Computed values

Within HSE06, CaV2O6·4H2O (space group P-1, #2) is found to have a computed band gap Eg of 4.6 eV. RuC (space group F-43m) was studied in HSE06, where its computed band gap Eg equals 1.3 eV. Within r2SCAN+rVV10, CuLaNa2Si5Sr3Zn4 (space group R3m, #160) is found to have a computed band gap Eg of 0.0 eV. Al6Cu7GaO14 (space group R-3, #148) was studied in HSEsol, where its computed band gap Eg equals 3.5 eV. Within r2SCAN, Li2ZnGeC6 (space group P-6m2) is found to have a computed band gap Eg of 0.0 eV. Within HSE06, InAl7N8 (space group Cm) is found to have a computed band gap Eg of 4.5 eV. Within HSE06, FO3VZn (space group Pmn2_1, #31) is found to have a computed band gap Eg of 2.8 eV. B2BaFHO8Si2 (space group P1, #1) was studied in DD-r2SCANH with spin-orbit coupling, where its computed band gap Eg equals 8.2 eV. RbLa2Au4 (space group I4/mmm) was studied in r2SCAN, where its computed band gap Eg equals 0.0 eV. S3SeSi2 (space group I4_1/acd, #142) was studied in r2SCAN, where its computed band gap Eg equals 2.9 eV. Ca3Mg5S8 (space group R-3m, #166) was studied in DD-r2SCANH, where its computed band gap Eg equals 4.3 eV. N3O2Sc5 (space group Immm, #71) was studied in r2SCAN, where its computed band gap Eg equals 0.0 eV. I4MgSn (space group P-3m1, #164) was studied in DD-r2SCANH with spin-orbit coupling, where its computed band gap Eg equals 3.2 eV. As2Mn2O7 (space group C2/c, #15) was studied in HSE06, where its computed band gap Eg equals 3.4 eV. BiTa3Nb15Sb10Te31 (space group P3m1) was studied in r2SCAN+rVV10, where its computed band gap Eg equals 0.0 eV. BGe6In8O28P (space group P1, #1) was studied in HSE06, where its computed band gap Eg equals 3.3 eV.